1. TaNbN2 (Pmma), 3 + 3 superlattice: HSE density of states within about 0.4 eV of the Fermi level 0.134 states/eV per atom
2. PdAg4 (Immm, #71): HSE density of states within about 0.4 eV of the Fermi level 0.223 states/eV per atom
3. La4GePTe2 (Cmmm, #65): HSE density of states within about 0.4 eV of the Fermi level 0.262 states/eV per atom
4. MoAl5 (P6322): r²SCAN density of states within about 0.4 eV of the Fermi level 0.183 states/eV per atom
5. TaPt2Ni (I4/mmm, #139): WC density of states within about 0.4 eV of the Fermi level 0.493 states/eV per atom
6. CaMgLa2Ga8 (P-4m2, #115), 2/2 superlattice: HSE12 density of states within about 0.4 eV of the Fermi level 0.403 states/eV per atom
7. Ti2AgAu (Pmm2, #25), 1/1 superlattice: DFT-LDA density of states within about 0.4 eV of the Fermi level 1.284 states/eV per atom, spin polarisation near the Fermi level 2.62 %
8. nickel monocarbide (NiC) (Cmcm, #63): HSE density of states within about 0.4 eV of the Fermi level 0.271 states/eV per atom
9. marcasite-type ruthenium dinitride: mBEEF density of states within about 0.4 eV of the Fermi level 0.407 states/eV per atom
10. FeCoSi (Pnma, #62): rVV10 density of states within about 0.4 eV of the Fermi level 1.002 states/eV per atom, spin polarisation near the Fermi level -38.82 %, largest spin moment on one atom 1.809 μB
11. barium digermanide (BaGe2) (P-3m1, #164): WC density of states within about 0.4 eV of the Fermi level 0.193 states/eV per atom
12. Hf2AgN (P63/mmc, #194): GGA-PBEsol density of states within about 0.4 eV of the Fermi level 0.519 states/eV per atom
13. Zr2CuAsP (P3m1, #156), 2/2 superlattice: SCAN+rVV10 density of states within about 0.4 eV of the Fermi level 0.408 states/eV per atom
14. Co2Ir2Rh (P4/n, #85), 2/2 superlattice: GGA-PBEsol density of states within about 0.4 eV of the Fermi level 1.276 states/eV per atom, spin polarisation near the Fermi level -9.90 %, largest spin moment on one atom 1.487 μB
15. RuBC (Pmm2, #25), 1/1 superlattice: GGA-PBEsol density of states within about 0.4 eV of the Fermi level 0.671 states/eV per atom
16. BaSrMgZnN (Pmmm, #47), 1/1 superlattice: EV93 density of states within about 0.4 eV of the Fermi level 0.665 states/eV per atom